Computed values

According to r2SCAN+rVV10, bismuth gold oxide (BiAuO$_{2}$) in P2$_{1}$/m has a highest phonon frequency of 655 cm-1, a highest longitudinal phonon frequency at gamma of 655 cm-1, a mean phonon frequency of 249 cm-1, a Debye temperature of the mean phonon frequency of 478 K, a widest phonon gap of 65 cm-1 and a zero point energy of 46.3 meV/atom.
At the r2SCAN+U level, cesium iron fluoride (CsFeF$_{3}$) in C2/c shows a highest phonon frequency of 473 cm-1, a mean phonon frequency of 200 cm-1, a Debye temperature of the mean phonon frequency of 384 K, a widest phonon gap of 0 cm-1, a zero point energy of 37.2 meV/atom and an isochoric specific heat at 298 K of 0.462 J/(g K).
In experiments on SrF2 (Fm-3m), the zone-centre LO phonon is 391 cm⁻¹ (fluorite, F1u mode, infrared) and the Debye temperature is 380 K. According to r2SCAN meta-GGA, strontiofluorite (strontium difluoride) has a highest phonon frequency of 388 cm-1, a highest longitudinal phonon frequency at gamma of 388 cm-1, a mean phonon frequency of 217 cm-1, a Debye temperature of the mean phonon frequency of 416 K, a widest phonon gap of 9 cm-1 and a zero point energy of 40.3 meV/atom.
At the r2SCAN meta-GGA level, MnBPO in Pmc2$_{1}$ (remark: has imaginary modes; may be too low, without LO-TO splitting) shows a highest phonon frequency of 986 cm-1.
According to r2SCAN meta-GGA, palladium gold fluoride (PdAu$_{2}$F$_{8}$) in P2$_{1}$/c has a highest phonon frequency of 627 cm-1, a highest longitudinal phonon frequency at gamma of 627 cm-1, a mean phonon frequency of 270 cm-1, a Debye temperature of the mean phonon frequency of 518 K, a widest phonon gap of 175 cm-1 and a zero point energy of 50.2 meV/atom.
At the r2SCAN meta-GGA level, Al5P3Se3 in Pmm2 shows a highest phonon frequency of 487 cm-1, a highest longitudinal phonon frequency at gamma of 486 cm-1, a mean phonon frequency of 264 cm-1, a Debye temperature of the mean phonon frequency of 506 K, a widest phonon gap of 0 cm-1 and a zero point energy of 49.1 meV/atom.
At the r2SCAN meta-GGA level, K2Hf3OF12 in R-3m shows a highest phonon frequency of 701 cm-1, a highest longitudinal phonon frequency at gamma of 700 cm-1, a mean phonon frequency of 282 cm-1, a Debye temperature of the mean phonon frequency of 542 K, a widest phonon gap of 100 cm-1 and a zero point energy of 52.5 meV/atom.
At the r2SCAN meta-GGA level, LaY3O6 in Ia-3 shows a highest phonon frequency of 605 cm-1, a highest longitudinal phonon frequency at gamma of 605 cm-1, a mean phonon frequency of 300 cm-1, a Debye temperature of the mean phonon frequency of 576 K, a widest phonon gap of 26 cm-1 and a zero point energy of 55.9 meV/atom.
According to r2SCAN+rVV10, calcium indium sulfide (Ca$_{2}$In$_{2}$S$_{5}$) in P$\bar{3}$m1 has a highest phonon frequency of 421 cm-1, a mean phonon frequency of 199 cm-1, a Debye temperature of the mean phonon frequency of 381 K, a widest phonon gap of 43 cm-1, a zero point energy of 36.9 meV/atom and an isochoric specific heat at 298 K of 0.437 J/(g K).
At the r2SCAN meta-GGA level, Ti$_{2}$(PO$_{4}$)$_{3}$ in R$\bar{3}$c (remark: may be too low, without LO-TO splitting) shows a highest phonon frequency of 1122 cm-1.
At the r2SCAN+rVV10 level, lead tin telluride (Pb$_{7}$SnTe$_{8}$) in Fm$\bar{3}$m shows a highest phonon frequency of 124 cm-1, a highest longitudinal phonon frequency at gamma of 120 cm-1, a mean phonon frequency of 70 cm-1, a Debye temperature of the mean phonon frequency of 133 K, a widest phonon gap of 0 cm-1 and a zero point energy of 12.9 meV/atom.
According to r2SCAN+rVV10, LaSeF (lanthanum fluoroselenide) in Pnma has a highest phonon frequency of 392 cm-1, a mean phonon frequency of 163 cm-1, a Debye temperature of the mean phonon frequency of 312 K, a widest phonon gap of 13 cm-1, a zero point energy of 30.3 meV/atom and an isochoric specific heat at 298 K of 0.296 J/(g K).
At the r2SCAN+rVV10 level, Ni(O$_{2}$)$_{2}$F$_{2}$ in Pca2$_{1}$ shows a highest phonon frequency of 1530 cm-1, a mean phonon frequency of 344 cm-1, a Debye temperature of the mean phonon frequency of 661 K, a widest phonon gap of 951 cm-1, a zero point energy of 64.1 meV/atom and an isochoric specific heat at 298 K of 0.875 J/(g K).
According to r2SCAN meta-GGA, SrSbO$_{2}$F in P2$_{1}$/m has a highest phonon frequency of 722 cm-1, a highest longitudinal phonon frequency at gamma of 722 cm-1, a mean phonon frequency of 266 cm-1, a Debye temperature of the mean phonon frequency of 511 K, a widest phonon gap of 31 cm-1 and a zero point energy of 49.5 meV/atom.
According to r2SCAN+U, NiRuTeO$_{6}$ in P$\bar{3}$1c (remark: has imaginary modes; may be too low, without LO-TO splitting) has a highest phonon frequency of 697 cm-1.
In the lab, InSe (hexagonal) shows a Debye temperature of 190 K. According to r2SCAN+rVV10, InSe (indium(II) selenide) in Pnnm has a highest phonon frequency of 234 cm-1, a mean phonon frequency of 126 cm-1, a Debye temperature of the mean phonon frequency of 241 K, a widest phonon gap of 8 cm-1, a zero point energy of 23.3 meV/atom and an isochoric specific heat at 298 K of 0.248 J/(g K).